MACE-MPA-0 (machine-learned potential) run on ordered MgHf0.5Ti0.5O3 in R3, #146 finished: V/N = 11 Å³/atom